formula & symmetry & theory & crystal density [g/cm³] & E_hull (compound itself excluded from the hull) [meV per atom] & DOS at the Fermi level [per eV per atom] \\
\hline
PtNi2CuO5 & No. 65 & r2SCAN+U & 8.00 & 33 & 0.22 \\